{"formula": "monoclinic PbCO2Cl", "sg": "C2/m, No. 12", "xc": "GGA-PBEsol", "static dielectric constant ε0": 31}
{"formula": "MgZnTe2", "sg": "P-4m2", "case": "-1.5% biaxial strain in the (001) plane", "xc": "GGA-PBEsol", "static dielectric constant ε0": 10}
{"formula": "hexagonal SrO (strontium oxide)", "sg": "P6_3/mmc, No. 194", "case": "starting prototype: wurtzite", "xc": "GGA-PBEsol", "static dielectric constant ε0": 10, "experimental value": "SrO (cubic, Fm-3m): static permittivity = 13.3"}
{"formula": "tetragonal GaZn2NaO4", "sg": "I-42m, No. 121", "case": "-1% biaxial strain parallel to (110)", "xc": "r²SCAN", "static dielectric constant ε0": 7}
{"formula": "tetragonal Al2GaN3", "sg": "I-4m2, No. 119", "case": "-1.5% uniaxial deformation along [001]", "xc": "GGA-PBEsol", "static dielectric constant ε0": 9}
{"formula": "cubic PdCaF6", "sg": "Fm-3m, No. 225", "case": "+1% biaxial strain parallel to (111)", "xc": "GGA-PBEsol", "static dielectric constant ε0": 5}
{"formula": "Na4AgCl5", "sg": "R-3m", "xc": "r2SCAN+D3(BJ)-ATM", "static dielectric constant ε0": 6}
{"formula": "LiNa3I4", "sg": "I-42m", "xc": "GGA-PBEsol", "static dielectric constant ε0": 4}
{"formula": "orthorhombic Cd3Sn2SSe4", "sg": "Imm2, No. 44", "xc": "r²SCAN", "static dielectric constant ε0": 9}
{"formula": "tetragonal Li2MgSiTe4", "sg": "I-42m, No. 121", "case": "-2% uniaxial deformation along [100]", "xc": "r²SCAN", "static dielectric constant ε0": 8}
{"formula": "orthorhombic Zn2CdMgTe4", "sg": "Amm2, No. 38", "xc": "r²SCAN", "static dielectric constant ε0": 10}
{"formula": "monoclinic CaC2N2Se2", "sg": "C2/c, No. 15", "xc": "r²SCAN", "static dielectric constant ε0": 8}
{"formula": "monoclinic Cd2ZnMgTe4", "sg": "Pm, No. 6", "xc": "r2SCAN+D4", "static dielectric constant ε0": 9}
{"formula": "spinel cadmium aluminate", "sg": "Fd-3m, No. 227", "xc": "r2SCAN+D3(BJ)", "static dielectric constant ε0": 9}
{"formula": "monoclinic YSeO3F", "sg": "P2_1/m, No. 11", "case": "-0.75% uniaxial deformation along [100]", "xc": "r2SCAN+D3(BJ)-ATM", "static dielectric constant ε0": 8}
{"formula": "cubic HgK2Se", "sg": "Fm-3m, No. 225", "xc": "GGA-PBEsol", "static dielectric constant ε0": 19}
{"formula": "orthorhombic Al3InSb4", "sg": "Pmm2, No. 25", "xc": "r2SCAN+D4", "static dielectric constant ε0": 13}
{"formula": "monoclinic SrK2I4", "sg": "C2/m, No. 12", "xc": "GGA-PBEsol", "static dielectric constant ε0": 6}
{"formula": "rhombohedral Al5Ga2As7", "sg": "R3m, No. 160", "xc": "GGA-PBEsol", "remark": "doubtful", "static dielectric constant ε0": 13}
{"formula": "CdB2SiO6", "sg": "R-3", "xc": "GGA-PBEsol", "static dielectric constant ε0": 9}
{"formula": "rhombohedral perovskite lanthanum gallate", "case": "+3.6% equibiaxial strain in (0001), other strain components zero", "xc": "r²SCAN", "static dielectric constant ε0": 46, "experimental value": "unstrained LaGaO3 (perovskite, Pnma): static permittivity = 25 (298 K)"}
{"formula": "MgS", "sg": "P42/mnm", "xc": "GGA-PBEsol", "static dielectric constant ε0": 7, "experimental value": "MgS (rock salt, Fm-3m): static permittivity = 11"}
{"formula": "rhombohedral IrCsO2", "sg": "R-3m, No. 166", "xc": "r²SCAN", "static dielectric constant ε0": 11}
{"formula": "triclinic MoLuO4Cl", "sg": "P-1, No. 2", "case": "+2% biaxial strain parallel to (001)", "xc": "GGA-PBEsol", "static dielectric constant ε0": 10}